Calculated properties

SiBr4 (P21/c), +1.5% uniaxial strain along [001] by rev-vdW-DF2 => directional harmonic mean hole mass ⟨1/mh*⟩⁻¹ 2.360 m_e, E_strained − E_unstrained 0.052 meV atom⁻¹, uniaxial stress σ (positive in tension) 0.164 GPa
HfZrNbN3 (hafnium zirconium niobium nitride) (P3m1, no. 156), biaxial ε∥ = +0.8%, (0001) plane by DFT-r2SCAN => electronic density of states near the Fermi level (within about 0.2 eV) 0.342 states/eV per atom, E_strained − E_unstrained 1.977 meV atom⁻¹, direction-averaged in-plane stress σip (positive for tension) 3.577 GPa
YSeH (P-6m2, no. 187), biaxial ε∥ = +1%, (0001) plane by mBJ+SOC => directional harmonic mean hole mass ⟨1/mh*⟩⁻¹ 0.299 m_e
intermetallic Ga3Li (Pm-3m, no. 221), biaxial ε∥ = -2.4%, (111) plane by DFT (LDA) => lowest zone-centre optic mode frequency (negative when imaginary) 96.11 cm^-1
KLaHf2O6 (potassium lanthanum hafnium oxide) (Amm2, no. 38) by r²SCAN+rVV10 => directional harmonic mean hole mass ⟨1/mh*⟩⁻¹ 1.396 m_e
ZrSi5N8 (I-4, no. 82) by GFN1-xTB (tight binding) (remark: without LO-TO splitting) => highest phonon wavenumber at q = 0 (without LO–TO splitting) 839 cm^-1
BiSbTe2Se, sheet by DFT-PBE (remark: doubtful) => E_vac − E_VBM 5.69 eV
Sb2S2Te (I4/mmm, no. 139) by DFT-PBEsol (remark: doubtful) => electronic density of states near the Fermi level (within about 0.2 eV) 0.149 states/eV per atom
intermetallic MoRe6Co (P-6m2, no. 187), biaxial ε∥ = +3%, (11-20) plane by MACE-MPA-0 (machine-learned potential) => atomic volume 15.0 Å^3/atom
ZrWSn2Se4S4 (C2/m, no. 12), biaxial ε∥ = +0.75%, (100) plane by MACE-MPA-0 (machine-learned potential) => atomic volume 25.5 Å^3/atom
K2TaSbO6 (Fm-3m, no. 225) by DFT-PBE => heat of formation -2.02 eV per atom
ScBN2 (P-6m2, no. 187), keeping the AlBN2 lattice by rev-vdW-DF2 => mean nearest-neighbor separation 1.665 angstrom, average Sc-site bond length (3 nearest neighbors) 1.665 angstrom